Simulation summary

Calculations on YbCuSb2 (P4/nmm) with DFT-r2SCAN yield an Im ε_inter at ħω = 0.5 eV of 64, an Im ε_inter at ħω = 0.75 eV of 78, an Im ε_inter at ħω = 1 eV of 34, an Im ε_inter at ħω = 1.25 eV of 21, an Im ε_inter at ħω = 1.5 eV of 12 and an Im ε_inter at ħω = 2 eV of 6.1.
Calculations on LaMgAl3 (I-4m2) with DFT-r2SCAN yield an Im ε_inter at ħω = 3 eV of 17 and an Im ε_inter at ħω = 5 eV of 6.5.
Calculations on intermetallic Ca2IrCu2 (C2/c, No. 15) with DFT-r2SCAN yield an Im ε_inter at ħω = 3 eV of 9.5 and an Im ε_inter at ħω = 5 eV of 5.4.
With DFT-r2SCAN, we obtain for Sc5NbC4 (C2/m) an Im ε_inter at ħω = 0.5 eV of 35, an Im ε_inter at ħω = 0.75 eV of 27, an Im ε_inter at ħω = 1 eV of 20, an Im ε_inter at ħω = 1.25 eV of 20, an Im ε_inter at ħω = 1.5 eV of 22 and an Im ε_inter at ħω = 2 eV of 14.
Calculations on the manganese palladium germanide MnPdGe (P-62m, No. 189) with DFT-r2SCAN yield an Im ε_inter at ħω = 0.5 eV of 38, an Im ε_inter at ħω = 0.75 eV of 28, an Im ε_inter at ħω = 1 eV of 29, an Im ε_inter at ħω = 1.25 eV of 25, an Im ε_inter at ħω = 1.5 eV of 21 and an Im ε_inter at ħω = 2 eV of 17.
With DFT-r2SCAN, we obtain for BaY2Mg3 (P4/mmm) an Im ε_inter at ħω = 0.5 eV of 74, an Im ε_inter at ħω = 0.75 eV of 31, an Im ε_inter at ħω = 1 eV of 25, an Im ε_inter at ħω = 1.25 eV of 22, an Im ε_inter at ħω = 1.5 eV of 18 and an Im ε_inter at ħω = 2 eV of 12.
Calculations on intermetallic Nb5Ru6Al (Immm, No. 71) with DFT-r2SCAN yield an Im ε_inter at ħω = 3 eV of 27 and an Im ε_inter at ħω = 5 eV of 14.
With DFT-r2SCAN, we obtain for intermetallic PtCuZn3 (C2/c, No. 15) an Im ε_inter at ħω = 0.5 eV of 91, an Im ε_inter at ħω = 0.75 eV of 60, an Im ε_inter at ħω = 1 eV of 27, an Im ε_inter at ħω = 1.25 eV of 18, an Im ε_inter at ħω = 1.5 eV of 17 and an Im ε_inter at ħω = 2 eV of 11.
With DFT-r2SCAN, we obtain for Li3La3InSi2 (P-62m) an Im ε_inter at ħω = 0.5 eV of 19, an Im ε_inter at ħω = 0.75 eV of 14, an Im ε_inter at ħω = 1 eV of 14, an Im ε_inter at ħω = 1.25 eV of 20, an Im ε_inter at ħω = 1.5 eV of 20 and an Im ε_inter at ħω = 2 eV of 20.
Calculations on intermetallic ZrIrPdZn (F-43m, No. 216) with DFT-r2SCAN yield an Im ε_inter at ħω = 0.5 eV of 41, an Im ε_inter at ħω = 0.75 eV of 55, an Im ε_inter at ħω = 1 eV of 42, an Im ε_inter at ħω = 1.25 eV of 22, an Im ε_inter at ħω = 1.5 eV of 14 and an Im ε_inter at ħω = 2 eV of 12.
Calculations on Ti2Ni2Pt2ZnAl (P-4m2) with DFT-r2SCAN yield an Im ε_inter at ħω = 3 eV of 19 and an Im ε_inter at ħω = 5 eV of 7.4.
With DFT-r2SCAN, we obtain for intermetallic Mg5Ag2Ga (Pbam, No. 55) an Im ε_inter at ħω = 3 eV of 6.6 and an Im ε_inter at ħω = 5 eV of 1.5.
Calculations on intermetallic BaAu11Zn (C2/m, No. 12) with DFT-r2SCAN yield an Im ε_inter at ħω = 0.5 eV of 80, an Im ε_inter at ħω = 0.75 eV of 55, an Im ε_inter at ħω = 1 eV of 43, an Im ε_inter at ħω = 1.25 eV of 36, an Im ε_inter at ħω = 1.5 eV of 23 and an Im ε_inter at ħω = 2 eV of 11.
With DFT-r2SCAN, we obtain for intermetallic ScMg3 (Fm-3m, No. 225) an Im ε_inter at ħω = 0.5 eV of 13, an Im ε_inter at ħω = 0.75 eV of 28, an Im ε_inter at ħω = 1 eV of 58, an Im ε_inter at ħω = 1.25 eV of 34, an Im ε_inter at ħω = 1.5 eV of 24 and an Im ε_inter at ħω = 2 eV of 16.
With DFT-r2SCAN, we obtain for intermetallic PrPt4In (F-43m, No. 216) an Im ε_inter at ħω = 3 eV of 14 and an Im ε_inter at ħω = 5 eV of 7.4.
Calculations on Th6Si2PTe3 (C2/m) with r2SCAN+rVV10 yield an Im ε_inter at ħω = 0.5 eV of 42, an Im ε_inter at ħω = 0.75 eV of 16, an Im ε_inter at ħω = 1 eV of 12, an Im ε_inter at ħω = 1.25 eV of 20, an Im ε_inter at ħω = 1.5 eV of 12 and an Im ε_inter at ħω = 2 eV of 6.0.
With DFT-r2SCAN, we obtain for intermetallic CaPd8Zn4 (I4/mmm, No. 139) an Im ε_inter at ħω = 3 eV of 12 and an Im ε_inter at ħω = 5 eV of 4.6.
Calculations on Ag3In (I4/mmm) with DFT-r2SCAN yield an Im ε_inter at ħω = 0.5 eV of 44, an Im ε_inter at ħω = 0.75 eV of 16, an Im ε_inter at ħω = 1 eV of 18, an Im ε_inter at ħω = 1.25 eV of 8.0, an Im ε_inter at ħω = 1.5 eV of 7.8 and an Im ε_inter at ħω = 2 eV of 8.5.
With DFT-r2SCAN, we obtain for Ti4N3S (P63/mmc) an Im ε_inter at ħω = 0.5 eV of 67, an Im ε_inter at ħω = 0.75 eV of 39, an Im ε_inter at ħω = 1 eV of 68, an Im ε_inter at ħω = 1.25 eV of 45, an Im ε_inter at ħω = 1.5 eV of 33 and an Im ε_inter at ħω = 2 eV of 14.
With DFT-r2SCAN, we obtain for intermetallic LaCuAu4Ga2 (R-3m, No. 166) an Im ε_inter at ħω = 0.5 eV of 56, an Im ε_inter at ħω = 0.75 eV of 48, an Im ε_inter at ħω = 1 eV of 48, an Im ε_inter at ħω = 1.25 eV of 35, an Im ε_inter at ħω = 1.5 eV of 24 and an Im ε_inter at ħω = 2 eV of 14.
Calculations on intermetallic Ti5RuPd4 (P4/mmm, No. 123) with DFT-r2SCAN yield an Im ε_inter at ħω = 3 eV of 13 and an Im ε_inter at ħω = 5 eV of 12.
With DFT-r2SCAN, we obtain for intermetallic WNi2Rh (I-4m2, No. 119) an Im ε_inter at ħω = 3 eV of 39 and an Im ε_inter at ħω = 5 eV of 8.7.
With DFT-r2SCAN, we obtain for La2PdAu3As4 (P-4m2) an Im ε_inter at ħω = 3 eV of 12 and an Im ε_inter at ħω = 5 eV of 7.5.
Calculations on intermetallic Ta4NbSn2 (R-3m, No. 166) with DFT-r2SCAN yield an Im ε_inter at ħω = 0.5 eV of 58, an Im ε_inter at ħω = 0.75 eV of 47, an Im ε_inter at ħω = 1 eV of 39, an Im ε_inter at ħω = 1.25 eV of 32, an Im ε_inter at ħω = 1.5 eV of 26 and an Im ε_inter at ħω = 2 eV of 21.